low-cristobalite SiO2(101) with 4.9 single silanol groups per square nanometre, reaction O-H* + V(NMe2)4 → O-V(NMe2)3* + HNMe2 (first ligand exchange), periodic surface cell, 1.63 nm² by RPBE//r2SCAN+rVV10 (remark: not checked against measurements) → adsorption energy before reaction (negative if bound) 0.12 eV, energy change on going from the separated reactants to the separated products -0.55 eV, reaction energy at the most stable site found, from separated reactants to separated products -0.46 eV, E_rxn with the gaseous product still adsorbed, relative to the separated reactants 0.50 eV, desorption energy of the gas-phase product -1.05 eV
(001)-oriented Si with an otherwise Cl-saturated 2×1 surface reconstruction, reaction Ga(CH3)3(g) → Ga(CH3)2* + CH3* (dissociative adsorption) at the two atoms of one dimer (bare Si and bare Si), slab area 2.36 nm² per cell by HSE06-D3(BJ)//r2SCAN+rVV10 with a ωB97M-V cluster correction (remark: not checked against measurements) → reactant adsorption energy (negative if bound) -1.29 eV, reaction energy ΔE (separated reactants → product) -3.17 eV
β-Si3N4(0001) with F and NH coverages of 6.0 and 6.0 nm⁻², etch step (*N)2(*NH)SiF + HF(g) → (*N)(*NH)SiF2 + *NH (HF breaking the Si-N back bond (to *N)), supercell cross-section 1.50 nm² by HSE06-D3(BJ)//r2SCAN+rVV10 with a ωB97M-V cluster correction (remark: not checked against measurements) → reactant adsorption energy (negative if bound) -0.16 eV
Ge(111), with one H on each top Ge atom, etch step (*Ge)SiI3 + HF(g) → *GeH + SiI3F(g) (HF breaking the last Si-Ge back bond), 1.25 nm² cell by rev-vdW-DF2//r2SCAN+rVV10 (remark: not checked against measurements) → reactant adsorption energy (negative if bound) -0.22 eV, ΣE(isolated products) − ΣE(isolated reactants) -0.42 eV, energy of reaction from infinitely separated reactants to surface-bound products prior to desorption -0.78 eV, desorption energy E_des of the volatile product 0.35 eV
chlorinated α-Al2O3(0001) bearing 5.1 nm⁻² terminal Cl and 5.1 nm⁻² bridging OH, reaction O-H* + AlCl3 → O-AlCl2* + HCl (first ligand exchange), slab area 1.37 nm² per cell by rev-vdW-DF2//r2SCAN+rVV10 (remark: not checked against measurements) → reactant adsorption energy (negative if bound) -0.66 eV, final-state energy with the by-product desorbed, referenced to the isolated reactants -0.23 eV, net energy change for adsorption plus surface reaction, starting from separated reactants and excluding product desorption -0.37 eV, E_des of the gas-phase product 0.14 eV
Si0.5Ge0.5(100) with Si–OH and Ge–H on every dimer, alternating between the two sides of the row, etch step (*Ge)(*GeH)(*Si)Si(OH) + HCl(g) → (*Ge)(*Si)SiCl(OH) + *GeH2 (HCl breaking the Si-Ge dimer bond), scission of the 2.46 Å bond at the Si center initially coordinated by one O (1.66 Å), one Si (2.36 Å) and two Ge (2.40, 2.46 Å), 1.22 nm² cell by HSE06-D3(BJ)//r2SCAN+rVV10 (remark: not checked against measurements; one random arrangement of the alloy) → reactant adsorption energy (negative if bound) -0.49 eV, product energy relative to the separated reactants -1.07 eV
(100) surface of LiF, ligand transfer F* + SOCl2 → Cl* + SOFCl, which hands Cl to a top Li atom (originally bonded to 5 F), 1.18 nm^2 surface supercell by HSE06-D3(BJ)//r2SCAN+rVV10 (remark: not checked against measurements) → adsorption energy before reaction (negative if bound) -0.57 eV, energy change of reaction, separated reactants to products after desorption 0.08 eV, energy change from the separated reactants to the products as adsorbed, desorption not included -0.43 eV, desorption energy of the volatile product 0.50 eV
otherwise adsorbate-free GaN(10-10) surface, reaction GaCl3(g) + NH2* → NH(GaCl2)* + HCl(g) (exchange with a surface group; the two bonds swap partners) at a surface Ga atom, adjacent N-H group, surface supercell of 1.32 nm² by HSE06-D3(BJ)//r2SCAN+rVV10 (remark: not checked against measurements) → adsorption energy before reaction (negative if bound) -3.02 eV